Computed values

orthorhombic Ni₆Pt₅V(001) [Immm, no. 71], 11.3 Å slab by DFT (r2SCAN) => work function Φ 5.17 eV
tetragonal Au₈Pt [I4/mmm, no. 139] by MACE-MPA-0 (machine-learned potential) (remark: without LO-TO splitting) => highest optical phonon frequency at Γ 122 1/cm